DFT results

zincblende ZnSe, substitutional P on the Se site (P$_{\mathrm{Se}}$), most favourable atomic arrangement for each defect charge | DD-r2SCAN (remark: not checked against measurements) | defect relaxation volume in charge state -1 at E$_F$ = E$_{VBM}$ -5.0 Å^3 | V$_{rel}$ (q = -1, E$_F$ = CBM) -16.2 Å^3 | gradient of formation energy against tensile biaxial strain, (001) plane, charge -1, p-type limit (E$_F$ at VBM) 17 meV/% | strain coefficient of the formation energy for uniaxial stress along [110], tension positive, charge state q = -1, E$_F$ = VBM 9 meV/%
TiSi [#62], one S atom captured by the Si monovacancy, S with 7 Ti and 2 Si neighbors | r2SCAN meta-GGA (remark: rough, from a coarse k-mesh) | V$_{rel}$ -1.3 Å^3
HfZrO$_4$ [#7], defect pair of substitutional La on the Zr site and H at an interstitial site (La$_{\mathrm{Zr}}$–H$_{\mathrm{i}}$), alloy with ordered site occupancies, energetically preferred defect structure taken separately for each charge | HSE06 hybrid DFT (remark: not checked against measurements) | Ω$_{rel}$ at q = 0 14.5 Å^3 | rate of change of formation energy with (001) in-plane biaxial tensile strain at charge 0 -276 meV/% | strain coefficient of the formation energy for uniaxial stress along [100], tension positive, charge state q = 0 -81 meV/%
4H-SiC, defect pair of substitutional Cl on the C site and substitutional P on the Si site (Cl$_{\mathrm{C}}$–P$_{\mathrm{Si}}$), most favourable atomic arrangement for each defect charge | HSE06 hybrid DFT (remark: not checked against measurements) | Ω$_{rel}$ at q = 0 12.2 Å^3 | rate of change of formation energy with (001) in-plane biaxial tensile strain at charge 0 -262 meV/% | strain derivative of the defect formation energy for uniaxial stress along [100] (tensile strain positive), charge state 0, minimum over defect orientations -120 meV/% | rate of change of the formation energy with uniaxial-stress tensile strain along [100], q = 0, highest value over orientations -71 meV/%
alpha-Al$_2$O$_3$ [#167], defect pair of substitutional C on the O site and substitutional Ga on the Al site (C$_{\mathrm{O}}$–Ga$_{\mathrm{Al}}$), most favourable atomic arrangement for each defect charge | HSE06 hybrid DFT (remark: not checked against measurements) | defect relaxation volume in charge state -1 at E$_F$ = E$_{VBM}$ 9.7 Å^3 | V$_{rel}$ (q = -1, E$_F$ = CBM) 1.5 Å^3
m-ZrO$_2$, defect pair of substitutional F on the O site and substitutional Sc on the Zr site (F$_{\mathrm{O}}$–Sc$_{\mathrm{Zr}}$), most favourable atomic arrangement for each defect charge | HSE06 hybrid DFT (remark: not checked against measurements) | defect relaxation volume in charge state +1 at E$_F$ = E$_{VBM}$ 0.5 Å^3 | V$_{rel}$ (q = +1, E$_F$ = CBM) -0.1 Å^3
diamond cubic Si [#227], defect pair of S at a substitutional site and a lattice vacancy (S$_{\mathrm{Si}}$–v$_{\mathrm{Si}}$), most favourable atomic arrangement for each defect charge | HSE06 hybrid DFT | defect relaxation volume in charge state +1 at E$_F$ = E$_{VBM}$ -15.6 Å^3 | V$_{rel}$ (q = +1, E$_F$ = CBM) -18.4 Å^3 | lower bound over defect orientations of the formation energy change per unit tensile biaxial strain in the (001) plane, charge +1, Fermi level at VBM 68 meV/% | largest (most positive) strain derivative of the formation energy among defect orientations, (001) biaxial tension, charge state +1, Fermi level at the valence band maximum 223 meV/% | strain derivative of the defect formation energy for uniaxial stress along [110] (tensile strain positive), charge state +1, E$_F$ at the VBM, minimum over defect orientations -18 meV/% | upper limit over orientations of the formation energy vs. tensile strain slope, uniaxial stress along [110], charge +1, Fermi energy at the valence band edge 226 meV/%
beta-Si$_3$N$_4$ [#176], defect pair of substitutional Hf on the Si site and substitutional Hf on the Si site (Hf$_{\mathrm{Si}}$–Hf$_{\mathrm{Si}}$), most favourable atomic arrangement for each defect charge | HSE06 hybrid DFT (remark: not checked against measurements) | defect relaxation volume in charge state -1 at E$_F$ = E$_{VBM}$ 25.2 Å^3 | V$_{rel}$ (q = -1, E$_F$ = CBM) 23.0 Å^3
zincblende GaSb, defect pair of substitutional Zn on the Ga site and a Sb vacancy defect (Zn$_{\mathrm{Ga}}$–v$_{\mathrm{Sb}}$), most favourable atomic arrangement for each defect charge | r2SCAN meta-GGA (remark: not checked against measurements) | Ω$_{rel}$ at q = 0 -16.5 Å^3 | min. slope of formation energy vs. (001) biaxial tensile strain across orientational variants of the defect, charge 0 34 meV/% | max. slope of formation energy vs. (001) biaxial tensile strain across orientational variants of the defect, charge 0 122 meV/% | strain derivative of the defect formation energy for uniaxial stress along [110] (tensile strain positive), charge state 0, minimum over defect orientations 7 meV/% | rate of change of the formation energy with uniaxial-stress tensile strain along [110], q = 0, highest value over orientations 112 meV/%
CuAu-I ordered InGaAs$_2$, substitutional Re on the Ga site (Re$_{\mathrm{Ga}}$), alloy with ordered site occupancies, energetically preferred defect structure taken separately for each charge | HSE06 hybrid DFT (remark: not checked against measurements) | Ω$_{rel}$ at q = 0 -2.2 Å^3 | rate of change of formation energy with (001) in-plane biaxial tensile strain at charge 0 11 meV/% | formation-energy slope versus tensile strain under uniaxial stress along [100] of the tetragonal cell, q = 0 6 meV/%
cubic AlAs, Zn at an interstitial site (Zn$_{\mathrm{i}}$), most stable configuration on the diffusion path | HSE06 hybrid DFT (remark: a rival form or path lies close; not checked against measurements) | Ω$_{rel}$ at q = 0 13.0 Å^3
zincblende GaAs [#216], substitutional Cr on the Ga site (Cr$_{\mathrm{Ga}}$), most favourable atomic arrangement for each defect charge | HSE06 hybrid DFT | defect relaxation volume in charge state +1 at E$_F$ = E$_{VBM}$ 1.6 Å^3 | V$_{rel}$ (q = +1, E$_F$ = CBM) 20.3 Å^3 | gradient of formation energy against tensile biaxial strain, (001) plane, charge +1, p-type limit (E$_F$ at VBM) -8 meV/% | strain coefficient of the formation energy for uniaxial stress along [110], tension positive, charge state q = +1, E$_F$ = VBM -4 meV/%
HfSiO4 [I41/amd], Ti on Hf's site next to a vacancy of Si, in its lowest form at each charge | r2SCAN meta-GGA (remark: not checked against measurements) | defect relaxation volume in charge state -3 at E$_F$ = E$_{VBM}$ 6.4 Å^3 | V$_{rel}$ (q = -3, E$_F$ = CBM) -5.5 Å^3
C [#227], Pt at a substitutional site (Pt$_{\mathrm{C}}$), most favourable atomic arrangement for each defect charge | HSE06 hybrid DFT | defect relaxation volume in charge state -1 at E$_F$ = E$_{VBM}$ 15.0 Å^3 | V$_{rel}$ (q = -1, E$_F$ = CBM) 14.1 Å^3 | gradient of formation energy against tensile biaxial strain, (001) plane, charge -1, p-type limit (E$_F$ at VBM) -775 meV/% | strain coefficient of the formation energy for uniaxial stress along [110], tension positive, charge state q = -1, E$_F$ = VBM -384 meV/%
wurtzite ZnO, defect pair of substitutional Cu on the Zn site and substitutional Ga on the Zn site (Cu$_{\mathrm{Zn}}$–Ga$_{\mathrm{Zn}}$), most favourable atomic arrangement for each defect charge | HSE06 hybrid DFT (remark: not checked against measurements) | defect relaxation volume in charge state +1 at E$_F$ = E$_{VBM}$ 0.7 Å^3 | V$_{rel}$ (q = +1, E$_F$ = CBM) 3.3 Å^3 | gradient of formation energy against tensile biaxial strain, (001) plane, charge +1, p-type limit (E$_F$ at VBM) -48 meV/% | strain derivative of the defect formation energy for uniaxial stress along [100] (tensile strain positive), charge state +1, E$_F$ at the VBM, minimum over defect orientations -25 meV/% | upper limit over orientations of the formation energy vs. tensile strain slope, uniaxial stress along [100], charge +1, Fermi energy at the valence band edge -6 meV/%
cubic BN, defect pair of substitutional Si on the B site and a B vacancy defect (Si$_{\mathrm{B}}$–v$_{\mathrm{B}}$), most favourable atomic arrangement for each defect charge | r2SCAN meta-GGA (remark: not checked against measurements) | defect relaxation volume in charge state -2 at E$_F$ = E$_{VBM}$ 9.2 Å^3 | V$_{rel}$ (q = -2, E$_F$ = CBM) 8.1 Å^3 | lower bound over defect orientations of the formation energy change per unit tensile biaxial strain in the (001) plane, charge -2, Fermi level at VBM -377 meV/% | largest (most positive) strain derivative of the formation energy among defect orientations, (001) biaxial tension, charge state -2, Fermi level at the valence band maximum -305 meV/% | strain derivative of the defect formation energy for uniaxial stress along [110] (tensile strain positive), charge state -2, E$_F$ at the VBM, minimum over defect orientations -211 meV/% | upper limit over orientations of the formation energy vs. tensile strain slope, uniaxial stress along [110], charge -2, Fermi energy at the valence band edge -125 meV/%